Simulation summary

Within PBE0-D3(BJ)//ωB97X-D3(BJ), the gas-phase dissociative ionization e⁻ + SiMe2(iBu) → SiMe(iBu) + CH3⁺ + 2 e⁻ (remark: not checked against measurements) is found to have a thermochemical threshold at 0 K of 12.80 eV.